DFT results

With OFR2, we obtain for V7Rh in I4/mmm a volume of 13 Å³/atom.
With r²SCAN+rVV10, we obtain for V2WCr2 in R-3m, no. 166 a volume of 13 Å³/atom.
With r2SCAN, we obtain for Ta5WV4 in P4/mmm, no. 123 a volume of 16 Å³/atom.
Calculations on Pd2AuIn in P4/mmm, no. 123 with AM05 yield a volume of 16 Å³/atom.